DFT results

LiCoSc2 [Fm-3m], neutral Li-on-Sc antisite, 32-atom cell
functional: DFT (r2SCAN)
mean density of states in a window of roughly ±0.4 eV centred on EF: 0.662 states/eV per atom

Ti2WMoS8 [P3m1], As substituting for S (site 5 of 8), 1 in 24
functional: DFT (LDA)
mean density of states in a window of roughly ±0.4 eV centred on EF: 0.339 states/eV per atom

TaNbC2 [P-6m2, hexagonal], neutral C vacancy (VC) (next to 2 Nb and 3 Ta), 48 atoms/cell
functional: DFT (LDA)
mean density of states in a window of roughly ±0.4 eV centred on EF: 0.367 states/eV per atom

purple plague (AuAl2) [Fm-3m, cubic], Zn atom occupying an Au lattice site (ZnAu), site fraction 1/16
functional: DFT (LDA)
remark: doubtful
mean density of states in a window of roughly ±0.4 eV centred on EF: 0.321 states/eV per atom

BaCuP [P63/mmc, hexagonal], Zn atom occupying a Cu lattice site (ZnCu), 25% Zn-doped
functional: PW91
mean density of states in a window of roughly ±0.4 eV centred on EF: 0.335 states/eV per atom

CuAl2S4, two-dimensional crystal
functional: revPBE
mean density of states in a window of roughly ±0.4 eV centred on EF: 0.372 states/eV per atom

GeSiCSn [R3m, rhombohedral], N atom occupying a C lattice site (NC), site fraction 1/7
functional: DFT (PBE)
mean density of states in a window of roughly ±0.4 eV centred on EF: 0.126 states/eV per atom

Hf3TiC2N2 [P4mm, tetragonal]
functional: r2SCAN+SOC
mean density of states in a window of roughly ±0.4 eV centred on EF: 0.228 states/eV per atom